{"compound": "corundum (aluminium oxide)", "system": "phosphorus atom occupying an aluminum lattice site, charge +1, spin 1/2, about C3 symmetry, nucleus: Al with 6 O at 1.84 to 1.96 Å, 3.17 Å from the atom with the most spin, mean of 3 alike", "method": "r2SCAN on HSE06 geometries", "remark": "this charge is never the stable one; the isotropic part lacks core polarization", "isotropic ²⁷Al HFCC [MHz]": 3.79, "b(²⁷Al) = (A∥ − A_iso)/2 [MHz]": 0.58}
{"compound": "w-aluminium nitride", "system": "nitrogen self-interstitial, charge +1, spin 1, about Cs symmetry, nucleus: Al with 4 N at 1.86 to 1.90 Å, 4.43 Å from the atom with the most spin, mean of 2 alike", "method": "PBEsol on HSE06 geometries", "remark": "the isotropic part lacks core polarization", "isotropic ²⁷Al HFCC [MHz]": 3.70, "b(²⁷Al) = (A∥ − A_iso)/2 [MHz]": 0.61}